DFT results

In2PAs (P3m1)
functional: PET-OMAD-S (machine-learned potential)
bulk modulus B: 59 GPa

HfBaS3 (P63/mmc)
functional: PET-OMat-S (machine-learned potential)
remark: without LO-TO splitting
maximum zone-center phonon frequency (no LO-TO splitting): 355 cm-1

CoGe (Pm-3m)
functional: SevenNet-l3i5 (machine-learned potential)
enthalpy of formation: -0.10 eV atom⁻¹

GaTlSeTe (R3m), +1.2% [1-100]/[0001] shear strain
functional: PBE+D3(BJ)
⟨dNN⟩: 2.658 Å
shortest Ga nearest-neighbour distance: 2.571 Å
longest Ga bond length in the first coordination shell: 2.631 Å

Sn2CrWTe6, sheet, on the lattice of Ge2CrWTe6
functional: DFT (PBEsol)
⟨dNN⟩: 2.725 Å
thickness t measured between outermost atomic centres: 3.571 Å
average nearest-neighbor distance at the 4-coordinate Sn site: 2.819 Å

Sn6Fe6Sc (P6/mmm)
functional: r2SCAN meta-GGA
magnetic moment per atom: 1.09 μB/atom

Rb3CsSe6 (Cm), ε_biax = -4.5% in the (001) plane
functional: revPBE
calculated E_gap: 0.69 eV

OsMgSr2O6 (Fm-3m)
functional: r2SCAN meta-GGA
N(E) within ~0.2 eV of EF: 0.305 states/eV per atom
DOS spin polarization near EF: 99.95 %
largest on-site spin moment: 1.413 Bohr magnetons

PtNiGe (I-4m2)
functional: r2SCAN meta-GGA
N(E) within ~0.2 eV of EF: 0.313 states/eV per atom
average electron speed at the Fermi level: 8.556 10⁵ m/s

Ni3ISn2N (R3m)
functional: DFT (PBEsol)
volume: 17.0 Å3/atom

TaVMo2O11 (R3m)
functional: r2SCAN+rVV10
remark: doubtful
mh* (harmonic average over directions): 2.589 m₀

Se (P3121), ε_biax = +1% in the (0001) plane
functional: PBE+D3(BJ)
lattice parameter a: 4.098 Å
lattice constant c: 5.105 Å
ρ_calc: 5.299 g cm⁻³
⟨dNN⟩: 2.437 Å
shortest Se nearest-neighbour distance: 2.437 Å
longest Se bond length in the first coordination shell: 2.437 Å
observed: unstrained Se (grey, P3121): density 4.8 g/cm³ (298 K); unstrained Se (grey, hexagonal (A8), P3121): a = 4.364, c = 4.959 Å (293 K)

c-Si
functional: DFT (PBE)
Poisson's ratio from the Hill-averaged bulk and shear moduli: 0.215
estimated Vickers hardness (empirical correlation): 9.465 GPa
longitudinal sound velocity vl (polycrystalline): 8.695 km/s
speed of sound (shear waves, polycrystal): 5.242 km/s
Debye temperature from elastic constants: 631.1 K
observed: Poisson's ratio 0.23 (substrate, approximate), Vickers hardness 11.7 GPa (175 g load), longitudinal speed of sound 9101 m/s, transverse speed of sound 5.39 km/s (single crystal), Debye temperature 658 K (value at 0 K)

perovskite-type Mn4C, (111)-plane biaxial strain: -3%, cell clamped out of plane
functional: optB86b-vdW
remark: doubtful
calculated E_gap: 0.00 eV

FeMgO2 (R-3m), +3% [1-100] uniaxial strain, lateral dimensions fixed
functional: DFT (PBE)
calculated E_gap: 0.00 eV

VWS2Se2 (P3m1)
functional: PBE+D3(BJ)
magnetic moment per atom: 0.14 μB/atom